First-principles data

hybrid DFT (HSE06) predicts that C6H4BO2Br (C2/c) has a calculated lowest direct bandgap of 4.62 eV and a calculated electronic band gap E_g with SOC included of 4.55 eV.
hybrid DFT (HSE06) predicts that trigonal rubidium strontium bismuth bromide RbSrBiBr6 (P-31c, no. 163) has a calculated lowest direct bandgap of 4.68 eV, a calculated electronic band gap E_g with SOC included of 3.47 eV and a calculated min. direct gap (incl. SOC) of 3.47 eV.
hybrid DFT (HSE06) predicts that rhombohedral sodium plutonium tantalum sulfide Na3Pu3TaS8 (R-3m, no. 166) has a calculated lowest direct bandgap of 0.85 eV.
hybrid DFT (HSE06) predicts that monoclinic sodium magnesium manganese fluoride Na2MgMnF6 (P2_1/c, no. 14) has a calculated lowest direct bandgap of 5.31 eV.
hybrid DFT (HSE06) gives monoclinic gadolinium molybdenum nitride GdMoN3 (C2/c, no. 15) a calculated lowest direct bandgap of 3.15 eV.
hybrid DFT (HSE06) predicts that monoclinic C3H4KN3O4 (C2/m, no. 12) has a calculated lowest direct bandgap of 6.05 eV and a calculated electronic band gap E_g with SOC included of 5.97 eV.
hybrid DFT (HSE06) gives C12H16FNO4 (P-1) a calculated lowest direct bandgap of 4.71 eV and a calculated electronic band gap E_g with SOC included of 4.71 eV.
hybrid DFT (HSE06) predicts that monoclinic cesium cerium fluoride Cs4CeF7 (C2/m, no. 12) has a calculated lowest direct bandgap of 3.64 eV.
r²SCAN+rVV10 gives Fr2RbAt3 (P-3m1) a calculated lowest direct bandgap of 3.36 eV, a calculated electronic band gap E_g with SOC included of 2.53 eV and a calculated min. direct gap (incl. SOC) of 2.53 eV.
hybrid DFT (HSE06) gives monoclinic strontium nickel fluoride Sr2NiF7 (P2_1/c, no. 14) a calculated lowest direct bandgap of 3.30 eV.
r²SCAN+U predicts that PuO(OH) (P21/m) has a calculated lowest direct bandgap of 1.70 eV and a calculated electronic band gap E_g with SOC included of 1.37 eV.
hybrid DFT (HSE06) gives orthorhombic cesium strontium rhodium fluoride CsSrRhF6 (Imma, no. 74) a calculated lowest direct bandgap of 3.35 eV and a calculated electronic band gap E_g with SOC included of 3.32 eV.
hybrid DFT (HSE06) gives monoclinic KBe2B3O7 (C2/c, no. 15) a calculated lowest direct bandgap of 7.56 eV and a calculated electronic band gap E_g with SOC included of 7.36 eV.
hybrid DFT (HSE06) predicts that trigonal indium gallium aluminum chloride InGaAl2Cl8 (P-3m1, no. 164) has a calculated lowest direct bandgap of 4.88 eV and a calculated electronic band gap E_g with SOC included of 4.70 eV.
hybrid DFT (HSE06) predicts that Li2CoMn(PO4)2 (P21/m) has a calculated lowest direct bandgap of 4.45 eV.
hybrid DFT (HSE06) gives monoclinic C4H4O2 (P2_1, no. 4) a calculated lowest direct bandgap of 4.94 eV and a calculated electronic band gap E_g with SOC included of 4.94 eV.
DFT (r2SCAN) predicts that trigonal sodium actinium iron hydride NaAcFeH6 (P3m1, no. 156) has a calculated lowest direct bandgap of 1.26 eV and a calculated electronic band gap E_g with SOC included of 1.23 eV.
hybrid DFT (HSE06) predicts that orthorhombic C9H6O (P2_12_12_1, no. 19) has a calculated lowest direct bandgap of 3.42 eV and a calculated electronic band gap E_g with SOC included of 3.27 eV.
hybrid DFT (HSE06) gives Ba2CeCdS5 (Cmc21) a calculated lowest direct bandgap of 2.19 eV, a calculated electronic band gap E_g with SOC included of 1.81 eV and a calculated min. direct gap (incl. SOC) of 2.03 eV.
hybrid DFT (HSE06) predicts that AgClF (C2/c) has a calculated lowest direct bandgap of 1.67 eV.
hybrid DFT (HSE06) predicts that TeSeO4 (Pmmn) has a calculated lowest direct bandgap of 4.13 eV, a calculated electronic band gap E_g with SOC included of 3.81 eV and a calculated min. direct gap (incl. SOC) of 4.09 eV.
DFT (r2SCAN) predicts that tetragonal radium copper oxide RaCu2O4 (I4_1/a, no. 88) has a calculated lowest direct bandgap of 0.95 eV and a calculated electronic band gap E_g with SOC included of 0.90 eV.
r²SCAN+rVV10 predicts that hexagonal potassium sodium phosphide K5NaP2 (P6_3/mmc, no. 194) has a calculated lowest direct bandgap of 0.57 eV.
hybrid DFT (HSE06) gives triclinic bismuth magnesium niobium oxide Bi6MgNb3O18 (P1, no. 1) a calculated lowest direct bandgap of 1.00 eV and a calculated electronic band gap E_g with SOC included of 0.93 eV.
hybrid DFT (HSE06) gives monoclinic calcium tungsten oxide CaW2O6 (C2/m, no. 12) a calculated lowest direct bandgap of 1.81 eV.
hybrid DFT (HSE06) gives MgMnSi4O10 (P4/ncc) a calculated lowest direct bandgap of 4.41 eV.
hybrid DFT (HSE06) predicts that tetragonal Ba2Zr6PCl17 (I4/m, no. 87) has a calculated lowest direct bandgap of 0.88 eV.
hybrid DFT (HSE06) gives rhombohedral lithium manganese chromium oxide LiMn2Cr3O8 (R3m, no. 160) a calculated lowest direct bandgap of 2.38 eV.
r²SCAN+rVV10 predicts that monoclinic rubidium chromium neptunium sulfide Rb3CrNp2S6 (C2/m, no. 12) has a calculated lowest direct bandgap of 0.42 eV and a calculated electronic band gap E_g with SOC included of 0.18 eV.
hybrid DFT (HSE06) gives orthorhombic rubidium yttrium silver sulfide RbY2AgS4 (Cmcm, no. 63) a calculated lowest direct bandgap of 2.38 eV and a calculated electronic band gap E_g with SOC included of 2.26 eV.
hybrid DFT (HSE06) gives monoclinic potassium thorium rhenium nitride KThReN4 (P2_1/m, no. 11) a calculated lowest direct bandgap of 3.55 eV, a calculated electronic band gap E_g with SOC included of 3.45 eV and a calculated min. direct gap (incl. SOC) of 3.56 eV.
hybrid DFT (HSE06) gives trigonal potassium thallium protactinium bromide KTlPaBr6 (P-31c, no. 163) a calculated lowest direct bandgap of 3.32 eV.